- zircon-type HfO4Si, (V_{O}–H_{i}) defect complex, charge -2, C1 symmetry, local vibrational mode: the only one: HSE06 at r2SCAN's lattice harmonic wavenumber (96-site cell, one k-point) 1769 cm-1
- Mo(CO)6/N2H4 thermal ALD of Mo2N on Mo/N-terminated β-Mo2N(001), doses: 10 Pa for 2 s then 100 Pa for 10 s, with 5 s purges: a mean-field microkinetic model on r2SCAN+rVV10//rev-vdW-DF2 (worse than guessing on published processes) (remark: this model missed its lab check; the model lacks some of a nitride's states, so a lack of growth may be false; growth from the precursor alone may be false; the model has no sink for the precursor's carbon, so any that stays limits growth; saturation is unsure, as dense layers rebuild the surface; no growth of Mo2N, with solid C favoured; that may be false, as this functional puts deposition too far uphill) net Mo growth per cycle (100 °C) 0.00 atoms/nm², net N growth per cycle (100 °C) 0.00 atoms/nm², net Mo growth per cycle (200 °C) 0.00 atoms/nm², net N growth per cycle (200 °C) 0.00 atoms/nm²
- amorphous In-Zn oxide (In:Zn = 2:1), In atom (bonded to 5 O; 2.94 Å from the defect) at an O vacancy (charge +2; the missing O was bonded to 4 In; nearest metals In at 2.4 Å, In at 2.4 Å, In at 2.7 Å, In at 2.9 Å and Zn at 3.6 Å): LAK on r2SCAN geometries (remark: such values missed their lab check, which had only other elements; a learned potential made the glass) quadrupole coupling C_Q of ¹¹⁵In 438 MHz
- hydroxylated α-Al2O3(0001) with a bridging OH density of 15.3 nm⁻², band of the bend of OH bonded to two Al (the 4th highest in wavenumber of 4 such; one mode per cell) at the reacting site after the step O-H* + Si(nPr)Cl3 → O-Si(nPr)Cl2* + HCl, A_cell = 1.4 nm²: rev-vdW-DF2 (remark: such values missed their lab check in r2SCAN+rVV10; the product may have lower forms; less sure, as it couples to atoms that were held) harmonic wavenumber 781 cm-1
- AlCV2 in P63/mmc, hexagonal, bound Cl–vacancy pair, with the vacancy on the C site,, Cl coordinated by 6 V: RPBE on rescaled r2SCAN geometries (remark: not checked against measurements) binding energy of interstitial Cl to the vacancy (positive if they attract, without zero-point energy) 1.78 eV, binding energy of interstitial Cl to the vacancy (positive if they attract, with zero-point energy from r2SCAN) 1.76 eV
- initially bare TiN(100), then modified (added Cl: 8.4 per nm²), recoil ejection of TiCl from the surface, kick along the outward normal to the group TiCl as a whole, which has 5 Ti-N bonds to the surface and whose Ti lies 2.21 Å below the highest atom, 0.71 nm² cell at 0 K: r2SCAN+rVV10 on r2SCAN geometries (remark: not checked against measurements) frozen-atom removal energy (to take neutral TiCl far away with every atom frozen) 8.42 eV
- 3-atom Ta cluster on θ-TaN(0001) with a full layer of NH in the sites of the next N, lowest-energy structure found, surface reactions included: DFT-PBEsol (remark: it reacts with the surface, and a lower structure may well be missing; an idealized termination) net Hirshfeld spin moment on the cluster 0.0 μB, adhesion energy against the free cluster frozen in this shape (positive if bound) 20.12 eV
- a bilayer of GaSe-type Ga2SSe (Se-Ga-Ga-S from the bottom) on GaS with its upper layer shifted 7/12 of the cell's long diagonal from AbbA AbbA stacking, sites lettered from the bottom, anions in capitals, strained to a common lattice, AbbA BccB is at 1/3: r2SCAN+rVV10 (remark: not checked against measurements) energy relative to AbbA BccB stacking 5.47 meV per unit cell, interlayer spacing between the facing atomic planes 3.326 Å, electrostatic potential step (vacuum above minus below) -203.3 mV
- Be-substituted rocksalt MgO (6 Be_Mg per 16-f.u. cell), one quasirandom arrangement, vanishing stress tensor, sp. gr. P1: DFT-PBEsol (remark: not checked against measurements; the rock-salt cell is probably only metastable; the rock-salt cell is far from its ideal form) lowest zone-center optical phonon (32-atom cell, no LO-TO splitting) 116 cm-1
- *HCOOH → *CHOH + *O on Rh(111) predosed with fluorine to 9.9 atoms nm⁻², lateral cell area: 1.01 nm²: rev-vdW-DF2 (remark: this method missed its lab check on clean surfaces' barriers; the barrier may be too high, as the path starts above the reactants' lowest state; only an estimate, as no saddle converged) activation barrier from the adsorbed reactant 2.65 eV, reverse activation barrier from the separately adsorbed products 1.73 eV, energy of the transition state relative to the gas-phase reactant 1.21 eV
- the reaction ZrCpCl* → Zr(Cp)* + Cl* on Al-terminated D023-ZrAl3(110): r2SCAN+rVV10//rev-vdW-DF2 (remark: this method puts whole depositions too far uphill) reaction energy (each species adsorbed separately) -0.06 eV
- In-Ga-Zn oxide (amorphous, 2:1:2 metal atomic ratio), O atom (bonded to 1 In and 2 Zn; 2.99 Å from the defect) at an O vacancy (charge 0; the missing O was bonded to 2 In and 1 Zn; nearest metals In at 1.9 Å, Zn at 2.3 Å, Zn at 2.6 Å, In at 2.7 Å and Zn at 3.2 Å): HSE06 on r2SCAN geometries (remark: such values missed their lab check; a learned potential made the glass; it may ionize in a larger cell) quadrupole coupling C_Q of ¹⁷O 5.48 MHz
- MoN in Pnma, orthorhombic, Ca_{Mo} center: PBEsol on r2SCAN geometries (remark: not checked against measurements; the perfect host can distort, which makes this less sure) solution energy (against bulk Ca and bulk Mo) -0.06 eV
- monoclinic P21/c HfO2 with 6.25% cation-site Ba doping and 3.12% of O sites vacant for charge compensation, in-plane lattice fixed to the polar phase's (001) plane at -2% biaxial strain, most stable orientation of this phase, one Hf30Ba2O62 special quasirandom structure: HSE06 on r2SCAN+rVV10 geometries (remark: not checked against measurements; the monoclinic phase is strongly distorted) highest filled level relative to the polar Pca21 film's (aligned at the anions) -0.17 eV, lowest empty level relative to the polar Pca21 film's (aligned at the anions) -0.23 eV
- In-Ga-Zn oxide (amorphous, 1:3:2 metal atomic ratio), O atom (bonded to 2 Ga and 1 Zn; 3.83 Å from the defect) at an O vacancy with one H 3.6 Å away (charge -1; as H on metal; the missing O was bonded to 1 Ga and 3 Zn; the metals nearest to the vacant site are Zn at 1.2 Å, Ga at 1.6 Å, Zn at 2.4 Å, Ga at 3.0 Å and Ga at 3.5 Å): DFT (r2SCAN) (remark: not checked against measurements; a learned potential made the glass; metals trap two of the electrons, and in HSE06 such forms are almost never as stable as charge +1; without the cell's charged background, about 0.2 eV higher per unit of positive charge; with the core hole its sign may differ) initial-state O 1s binding-energy shift (relative to its element's mean in the defect-free film) -0.14 eV, initial-state O 1s binding-energy shift (relative to the same atom without the defect) 0.02 eV
- diamond cubic Si in Fd-3m, Bi on Si's site next to a vacancy of Si, in its lowest form at each charge: hybrid DFT (HSE06) (remark: the spin is unsure) change in formation energy at a hydrostatic volume change of -1.5% (charge -1, Fermi level at the valence band top) -28 meV, change in formation energy at a hydrostatic volume change of +1.5% (charge -1, Fermi level at the valence band top) 9 meV, change in formation energy at -2% biaxial strain in the (001) plane in the most favourable orientation (charge -1, Fermi level at the valence band top) -293 meV, change in formation energy at +2% biaxial strain in the (001) plane in the most favourable orientation (charge -1, Fermi level at the valence band top) -235 meV, change in formation energy at -1% strain under uniaxial stress along [110] in the most favourable orientation (charge -1, Fermi level at the valence band top) -100 meV, change in formation energy at +1% strain under uniaxial stress along [110] in the most favourable orientation (charge -1, Fermi level at the valence band top) -49 meV
- MoSi2 in I4/mmm, tetragonal, freestanding 1.19-nm-thick (101)-oriented thin film, 12 atomic layers thick, terminated on each side by Si 0.99 Å above the next Mo plane before relaxation, ordered top-side F adsorption at 7.4×10¹⁴ atoms/cm²: PBEsol on rescaled r2SCAN geometries density of states at the Fermi level (per atom of the conductor) 0.304 states/(eV atom)
- 4H-SiC in P63mc, S on C's site next to interstitial F, 4H polytype, charge 0, spin 1/2, on the hexagonal site of C, about Cs symmetry, nucleus: S with 4 Si at 2.16 to 2.25 Å and 1 F at 2.26 Å, part of the defect, 2.16 Å from the atom with the most spin: hybrid DFT (HSE06) (remark: probably depends on the cell's size; the isotropic part lacks core polarization) principal ³³S hyperfine value (smallest in size) 50.7 MHz, principal ³³S hyperfine value (middle in size) 51.8 MHz, principal ³³S hyperfine value (largest in size) 57.3 MHz
- interstitial Fe atom close to the interface between SiO2 and Si(001) (model no. 2), Δz = 1.5 Å into Si from interface 1, 4 O bonded in the +2 state, 6 Si in the -2 state: DFT (r2SCAN) (remark: one site in one model; includes a wider rearrangement of the stack; the defect moves or rebonds away from this site; a charge may be bound only by the small cell) transition level above valence band of Si (+1/0) 0.23 eV
- gaseous MoO2, name: molybdenum dioxide: binary-encounter-Bethe (BEB) theory on Hartree-Fock orbitals with an ωB97M-V threshold (remark: not checked against measurements) total electron-impact ionization cross section at 10 eV 0.0788 Å², total electron-impact ionization cross section at 12 eV 0.327 Å², total electron-impact ionization cross section at 15 eV 0.914 Å²
- gaseous Ti(NMe2)3(O2CH), name: tris(dimethylamido)(formato)titanium: binary-encounter-Bethe (BEB) theory on G0W0 levels//ωB97X-D3(BJ) (remark: not checked against measurements) peak total electron-impact ionization cross section 35.7 Å², electron energy at the peak of the ionization cross section 77 eV
- Ru(0001), with a full layer of H in fcc hollows, C atom (in C8H23N2Si; bonded to 3 H and C; 3.9 Å above the adsorbate-free surface's top heavy atom; one of 2 alike) of reacted SiH2(NEt2)2 (turned into C8H23N2Si (with H from the slab, on Ru)), coverage 0.63 per nm²: r2SCAN on r2SCAN+rVV10 geometries (remark: other products may be lower) Bader charge of C (ground state) 0.00 e, range of the initial-state C 1s shifts over the like atoms (highest less lowest) 0.32 eV
- AsIn in F-43m, cubic, under (111)[11-2] shear, all other stress components relaxed: HSE06 on r2SCAN geometries (remark: on a coarse k-mesh that may miss the band edges) band gap (at r2SCAN's highest stress) 0.35 eV
- Ge(100)(2×1) with 0.5 ML SH and 0.5 ML H paired on each dimer, with SH confined to one side of the row, Cl atom (in ClMoO2; bonded to Mo) of the adsorbed product of the step S-H* + MoO2Cl2 → S-MoO2Cl* + HCl, 0.78 nm⁻² coverage: HSE06 ΔSCF on r2SCAN+rVV10 geometries (remark: not checked against measurements; the product may have lower forms; less sure, as electrons probably drifted into a level that the hole pulls down) core-level Cl 2p3/2 binding-energy shift (relative to Cl bonded to Mo in gaseous MoO2Cl2) -2.33 eV
- amorphous In-Ga-O with In:Ga = 2:1, Ga atom (neighbours O at 1.87, 1.88, 1.89 and 1.89 Å; nearest metal In at 2.90 Å; 2.15 Å from the defect) at an O vacancy (charge +2; the missing O was bonded to 1 In and 2 Ga; nearest metals Ga at 2.1 Å, Ga at 2.2 Å, In at 2.3 Å, Ga at 3.2 Å and In at 3.5 Å): LAK ΔSCF on r2SCAN geometries (remark: not checked against measurements; a learned potential made the glass; without the cell's charged background, about 0.2 eV higher per unit of positive charge) core-level Ga 2p binding-energy shift (relative to its element's mean in the defect-free film) 0.24 eV
- Si-C bond breaking by OH⁻ in the water-solvated Si(OH)3-CH3 cluster model of a low-permittivity organosilicate, 1 M etchant, 4 more waters treated explicitly, associative channel: ωB97M-V/SMD//B3LYP-D4 (remark: this method missed its lab check) Gibbs energy of the reactant complex relative to the separated reactants (25 °C) -9.8 kJ/mol, Gibbs energy of the first transition state relative to the separated reactants (Si-O forms, 25 °C) 49.2 kJ/mol, Gibbs energy of the intermediate relative to the separated reactants (adduct, 25 °C) 33.1 kJ/mol, Gibbs energy of the second transition state relative to the separated reactants (Si-C breaks and H transfer, 25 °C) 123.7 kJ/mol, Gibbs energy of the product complex relative to the separated reactants (25 °C) -101.5 kJ/mol
- 4H-SiC (space group P6₃mc) in which Se replaces 2.78% of the C atoms (1.3×10²¹ cm⁻³), supercell with periodic neutral dopants, hexagonal site, 4 nearest-neighbour Si, lattice vectors of the undoped host (r2SCAN), site symmetry m, scalar-relativistic (no SOC): HSE06 on r2SCAN geometries (remark: not checked against measurements) theoretical band gap of the undoped host 3.137 eV
- substrate-free ultrathin HfO2 film (polar orthorhombic Pmn21 parent phase, (010) orientation, 6 cation layers), reference cell for hkl: 3.4 × 5.1 × 3.8 Å, adsorbate loading per face: 1 H2O per 26 Å²: r2SCAN+rVV10 (remark: the same calculation in HSE06 missed its lab check; sensitive to the arrangement of H; the k-mesh can miss a band edge) ionisation energy (from the bulk band edge, mean of both faces) 6.79 eV
- ordered Hf0.5Zr0.5O2 in Pc, monoclinic, (Ta_{Hf}–H_{i}) defect complex, polar orthorhombic phase, Hf and Zr in alternate (001) planes, charge -1, C1 symmetry, local vibrational mode: the highest of 3, mainly a stretch of Ta-H: PBEsol at r2SCAN's lattice harmonic wavenumber 1601 cm-1
- C in Fd-3m, Ni on C's site, charge +2: DFT (r2SCAN) on-site force constant of Ni (in any direction) 33.4 eV/Å²
- the reaction Al(CH3CH(CH2)CH3)2(acac)* → Al(CH3CH(CH2)CH3)(acac)* + CH3CH(CH2)CH3* on Al/Cu-terminated θ-CuAl2(101), acac: acetylacetonate: harmonic transition-state theory on optB88-vdW//rev-vdW-DF2 (remark: the same calculation in rev-vdW-DF2 missed its lab check on barriers) log10 of the forward rate constant in s⁻¹ (200 °C) 7.6, log10 of the forward rate constant in s⁻¹ (300 °C) 8.6, log10 of the forward rate constant in s⁻¹ (400 °C) 9.2, log10 of the backward rate constant in s⁻¹ (300 °C, per site at unit coverages) 1.4, log10 of the reaction probability per collision from the gas (300 °C) -0.3
- 5-fold site on the FeF3(01-12) surface, reaction Fe* + 3 F* → Fe vacancy + FeF3(g) at a top Fe atom (originally bonded to 5 F), A = 1.33 nm² per surface cell: HSE06-D3(BJ)//r2SCAN+rVV10 (remark: not checked against measurements) desorption energy of the etch product 4.42 eV